[r²SCAN with a full core hole] InGaZnO4 in a low-density amorphous state at 5.24 g/cm³, O atom (of a hydroxyl; neighbours Zn at 1.97 Å (which has 4 O), Zn at 2.17 Å (4 O), In at 2.20 Å (5 O); H at 0.970 Å; 0.97 Å from the defect) at interstitial H (charge +1; as a hydroxyl; nearest metals Zn at 2.4 Å, In at 2.6 Å, Zn at 2.6 Å, Zn at 2.8 Å and In at 2.9 Å), 1 eV line broadening, absolute energy scale set by the measured peak of ZnO (remark: not checked against measurements; a learned potential made the glass): absolute height of the 1st of 3 peaks in the oxygen K-edge absorption spectrum = 1.68 Mb, O K-edge XAS intensity at the top of peak 2 of 3 (as a cross section) = 0.53 Mb, peak absorption cross section σ_peak at the oxygen K edge (3rd peak out of 3) = 0.56 Mb